According to harmonic phonons in HSE06 (with PBEsol+U's Born charges), Sm2MnRhO6 (P21/c) has an ω_max(Γ) (HSE06, no LO-TO splitting) of 703 cm^-1, a wavenumber of the largest imaginary mode at the HSE06 level (written as negative, 0 if absent) of -139 cm^-1, a minimum Γ-point optical mode frequency with the HSE06 hybrid functional (imaginary modes negative) of 92 cm^-1, a minimum phonon frequency over cell-doubling q-points from HSE06 (negative values denote imaginary frequencies) of -139 cm^-1 and a highest phonon wavenumber from the HSE06 hybrid functional of 726 cm^-1.